Simulation summary

cerium-doped tetragonal-phase Hf0.5Zr0.5O2 (P42/nmc), doping level 6.25% of cation sites, on a (111) polar-phase template at +3% epitaxial strain, in its own energetically favored orientation, one Hf15Zr15Ce2O64 quasirandom configuration by DFT-PBEsol (remark: the same calculation in r2SCAN+rVV10 missed its lab check; the tetragonal cell is distorted, and is tetragonal only on average) -> energy relative to the polar Pca21 film -3.3 meV per formula unit
polar orthorhombic (Pca21) Hf0.5Zr0.5O2, clamped to the polar phase's (001) plane at +1% biaxial strain, in its own lowest orientation, one quasi-random Hf16Zr16O64 cell by DFT-r2SCAN (remark: not checked against measurements) -> energy relative to the polar Pca21 film -4.7 meV per formula unit
charge-compensated Sr-doped tetragonal HfO2 (P42/nmc) with Sr on 3.12% of cation sites and vacancies on 1.56% of O sites, on a (001) polar-phase template at -3% epitaxial strain, in its own energetically favored orientation, one Hf31SrO63 quasirandom configuration by DFT (LDA) (remark: the same calculation in r2SCAN+rVV10 missed its lab check; the tetragonal cell is distorted, and is tetragonal only on average) -> energy relative to the polar Pca21 film 12.2 meV per formula unit
monoclinic (P21/c) ZrO2 with Sc on 6.25% of the cation sites and compensating vacancies on 1.56% of the O sites, clamped to the polar phase's (001) plane at -3% biaxial strain, in its own lowest orientation, one quasi-random Zr30Sc2O63 cell by HSE06 on r2SCAN+rVV10 geometries (remark: not checked against measurements) -> energy relative to the polar Pca21 film -46.5 meV per formula unit
tetragonal (P42/nmc) ZrO2, clamped to the polar phase's (111) plane at -2% biaxial strain, in its own lowest orientation by DFT (LDA) (remark: the same calculation in r2SCAN+rVV10 missed its lab check) -> energy relative to the polar Pca21 film -9.1 meV per formula unit
monoclinic HfO2 (P21/c), -2% biaxial strain relative to the polar phase's (111) plane, lowest-energy orientation for this phase by DFT (LDA) (remark: not checked against measurements; the monoclinic phase is strongly distorted) -> energy relative to the polar Pca21 film 20.7 meV per formula unit
non-polar orthorhombic HfO2 (space group Pbcn) doped with 3.12 cat.% Ba and charge-balanced by oxygen vacancies on 1.56% of oxygen sites, on a (001) polar-phase template at +1% epitaxial strain, in its own energetically favored orientation, one Hf31BaO63 quasirandom configuration by DFT-r2SCAN (remark: not checked against measurements) -> energy relative to the polar Pca21 film 63.7 meV per formula unit
charge-compensated Gd-doped tetragonal Hf0.5Zr0.5O2 (P42/nmc) with Gd on 6.25% of cation sites and vacancies on 1.56% of O sites, on a (001) polar-phase template at -2% epitaxial strain, in its own energetically favored orientation, one Hf15Zr15Gd2O63 quasirandom configuration by DFT (LDA) (remark: the same calculation in r2SCAN+rVV10 missed its lab check) -> energy relative to the polar Pca21 film -12.1 meV per formula unit